{"formula": "low-density non-crystalline InGaZnO4 (mass density 5.24 g/cm³)", "case": "O atom (bonded to 1 In, 1 Ga and 1 Zn; 2.64 Å from the defect) at an O vacancy holding one H (charge -1; as H on metal; the missing O was bonded to 2 In, 1 Ga and 1 Zn; nearest metals Zn at 1.8 Å, Ga at 1.9 Å, In at 2.0 Å, In at 2.6 Å and In at 3.8 Å)", "xc": "r²SCAN", "remark": "such values missed their lab check; a learned potential made the glass; it may ionize in a larger cell; metals trap two of the electrons, and in HSE06 such forms are almost never as stable as charge +1", "quadrupole coupling C_Q of ¹⁷O [MHz]": 5.35, "field-gradient asymmetry η": 0.28}